{"compound": "AsGaS2Se2", "space_group": "Pm", "system": "using the GaVS2Se2 cell parameters", "method": "r2SCAN+rVV10", "density of states within about 0.2 eV of the Fermi level [states/eV per atom]": 0.402}
{"compound": "Ba2TiNbS6", "space_group": "P-3m1", "system": "-2.4% uniaxial strain along [1-100]", "method": "DFT-r2SCAN", "remark": "doubtful", "density of states within about 0.2 eV of the Fermi level [states/eV per atom]": 0.101}
{"compound": "tantalum rhenium sulfide (TaReS4)", "space_group": "P-6m2", "method": "PW91", "density of states within about 0.2 eV of the Fermi level [states/eV per atom]": 0.655, "spin polarisation near the Fermi level [%]": 12.91, "largest spin moment on one atom [μB]": 0.311}
{"compound": "rocksalt lutetium bismuthide", "space_group": "Fm-3m", "system": "under uniaxial strain of +0.8% in the [111] direction", "method": "PBEsol+D3(BJ)", "density of states within about 0.2 eV of the Fermi level [states/eV per atom]": 0.152, "mean Fermi velocity [10⁵ m/s]": 8.039, "energy relative to the unstrained cell [meV/atom]": 0.355, "uniaxial stress, positive in tension [GPa]": 0.527}